RbKIn2P2O (I4mm, No. 107) by r²SCAN => electronic density of states near the Fermi level (within about 0.2 eV) 0.364 states/eV per atom
PtNi6Au intermetallic (P4/mmm, No. 123), under biaxial strain of -2.25% in the (001) plane by MS1 => electronic density of states near the Fermi level (within about 0.2 eV) 1.087 states/eV per atom, spin polarization P close to the Fermi level -68.82 %, max. atomic spin moment ms 0.831 μB
TaRhCoCd intermetallic (I-4m2, No. 119) by r²SCAN => electronic density of states near the Fermi level (within about 0.2 eV) 0.397 states/eV per atom, average vF 4.868 10⁵ m/s
InAuSb (indium gold antimonide) (F-43m, No. 216) by HSE12s => electronic density of states near the Fermi level (within about 0.2 eV) 0.487 states/eV per atom, average vF 9.107 10⁵ m/s
Mg4Rh2PtAu intermetallic (R-3m, No. 166), under biaxial strain of -1% in the (0001) plane by r²SCAN => electronic density of states near the Fermi level (within about 0.2 eV) 0.150 states/eV per atom, strain energy Es 2.716 meV/atom, mean biaxial stress (tension positive) -2.844 GPa
Mo3Co2Cu3 (R32) by SCAN (remark: doubtful: a missing or small moment may come from starting with too little spin, or none) => electronic density of states near the Fermi level (within about 0.2 eV) 0.948 states/eV per atom
NbW2Al6 intermetallic (C222, No. 21) by r²SCAN => electronic density of states near the Fermi level (within about 0.2 eV) 0.714 states/eV per atom
VBr2Cl (Ama2, No. 40), fixed TiBr2Cl cell by LDA => electronic density of states near the Fermi level (within about 0.2 eV) 0.924 states/eV per atom, spin polarization P close to the Fermi level 83.56 %, max. atomic spin moment ms 1.488 μB
RuRh2Ga3 (P4/mmm) by AM05 => electronic density of states near the Fermi level (within about 0.2 eV) 0.305 states/eV per atom
Zr6N (zirconium nitride) (P-31m, No. 162) by LDA => electronic density of states near the Fermi level (within about 0.2 eV) 0.942 states/eV per atom
Zr2Mo2CrC5 (zirconium molybdenum chromium carbide) (R3m, No. 160), -2% uniaxial strain parallel to [0001] by r²SCAN (remark: doubtful: the average over energy may be far from the value at the Fermi level itself, and can even change the other way) => electronic density of states near the Fermi level (within about 0.2 eV) 0.250 states/eV per atom
Fe3PtNi4 (Pmmm), -1% uniaxial strain along [100] by GGA-PBEsol => electronic density of states near the Fermi level (within about 0.2 eV) 0.868 states/eV per atom, spin polarization P close to the Fermi level -56.17 %, max. atomic spin moment ms 2.820 μB, strain energy Es 1.249 meV/atom, uniaxial tensile stress (negative in compression) -3.245 GPa
InScSe2 (indium scandium selenide) (P4/mmm, No. 123) by revTPSS => electronic density of states near the Fermi level (within about 0.2 eV) 0.680 states/eV per atom, average vF 4.952 10⁵ m/s
Co5Al3 intermetallic (Cmmm, No. 65) by GGA-PBEsol => electronic density of states near the Fermi level (within about 0.2 eV) 1.067 states/eV per atom, spin polarization P close to the Fermi level -43.27 %, max. atomic spin moment ms 1.568 μB, magnetocrystalline anisotropy energy (positive for an easy axis) 0.026 meV/atom, magnetocrystalline anisotropy energy density (positive for an easy axis) 0.375 MJ/m³, μ_orb of the most magnetic element 0.039 μB
Mg3Pd4Ga2 intermetallic (P-3m1, No. 164) by r2SCAN+SOC => electronic density of states near the Fermi level (within about 0.2 eV) 0.342 states/eV per atom
NbPd2CoSi4 (Pm), on the lattice of ZrPd2CoSi4 by LDA => electronic density of states near the Fermi level (within about 0.2 eV) 0.369 states/eV per atom
V2IrNi2Si4 (vanadium iridium nickel silicide) (P3m1, No. 156), -1% uniaxial strain parallel to [0001] by GGA-PBEsol => electronic density of states near the Fermi level (within about 0.2 eV) 0.547 states/eV per atom, spin polarization P close to the Fermi level 34.32 %, max. atomic spin moment ms 0.631 μB, strain energy Es 0.958 meV/atom, uniaxial tensile stress (negative in compression) -2.024 GPa
ZrNiSi2 (Pmn21) by SCAN => electronic density of states near the Fermi level (within about 0.2 eV) 0.272 states/eV per atom
Mg2AlSi2 (Immm) by LDA => electronic density of states near the Fermi level (within about 0.2 eV) 0.316 states/eV per atom
V4Fe5Ge (vanadium iron germanide) (P4/mmm, No. 123) by MS-B86bl (remark: doubtful) => electronic density of states near the Fermi level (within about 0.2 eV) 0.752 states/eV per atom, spin polarization P close to the Fermi level 42.81 %, max. atomic spin moment ms 2.062 μB
Ba3BiAs4 (barium bismuth arsenide) (Immm, No. 71), +2.25% strain along the [001] axis, no transverse cell relaxation by GGA-PBEsol (remark: doubtful) => electronic density of states near the Fermi level (within about 0.2 eV) 0.367 states/eV per atom
ZrNiSi3 (Cmmm) by vdW-DF-cx => electronic density of states near the Fermi level (within about 0.2 eV) 0.205 states/eV per atom
NiAg5 intermetallic (Cmmm, No. 65) by LDA => electronic density of states near the Fermi level (within about 0.2 eV) 0.380 states/eV per atom
L11 PtCu (R-3m, No. 166) by BLYP => electronic density of states near the Fermi level (within about 0.2 eV) 0.464 states/eV per atom, average vF 6.968 10⁵ m/s
Ti4Ru5Al intermetallic (P4/mmm, No. 123), +2.4% uniaxial strain parallel to [100] by vdW-DF-cx => electronic density of states near the Fermi level (within about 0.2 eV) 0.259 states/eV per atom
Ti7Te (Fm-3m), on the lattice of Zr7Te by r²SCAN (remark: doubtful) => electronic density of states near the Fermi level (within about 0.2 eV) 1.411 states/eV per atom, spin polarization P close to the Fermi level -38.28 %, max. atomic spin moment ms 1.480 μB
LiZr3O6 (lithium zirconium oxide) (Cm, No. 8) by GGA-PBEsol => electronic density of states near the Fermi level (within about 0.2 eV) 0.399 states/eV per atom
CuPtNi2Al2 intermetallic (Amm2, No. 38), -0.8% uniaxial strain parallel to [001] by r²SCAN => electronic density of states near the Fermi level (within about 0.2 eV) 0.408 states/eV per atom, strain energy Es 0.299 meV/atom, uniaxial tensile stress (negative in compression) -1.036 GPa
ZrCu2Sn intermetallic (P6_3/mmc, No. 194), under biaxial strain of -3.6% in the (0001) plane by HSE => electronic density of states near the Fermi level (within about 0.2 eV) 0.088 states/eV per atom
Sr2Zn4Ga3Sn intermetallic (P-4m2, No. 115), under biaxial strain of -1.2% in the (110) plane by GGA-PBEsol => electronic density of states near the Fermi level (within about 0.2 eV) 0.350 states/eV per atom, strain energy Es 1.916 meV/atom, mean biaxial stress (tension positive) -1.278 GPa
hexagonal Sb2Te (P-3m1, No. 164), -1.5% uniaxial strain parallel to [11-20] by OFR2 => electronic density of states near the Fermi level (within about 0.2 eV) 0.074 states/eV per atom
MnCu3Te4 (P-43m) by mBEEF => electronic density of states near the Fermi level (within about 0.2 eV) 0.532 states/eV per atom, spin polarization P close to the Fermi level 10.59 %, max. atomic spin moment ms 3.644 μB